{"compound": "AlMe3 adsorbed on α-cristobalite SiO2(101) with 4.9 F per nm²", "system": "molecular adsorbate, areal density 0.61 nm⁻²", "method": "rev-vdW-DF2//r2SCAN+rVV10", "remark": "not checked against measurements; counts from the monomer, though the vapour can be largely dimers", "ΔE_ads (negative means binding) [eV]": -0.41}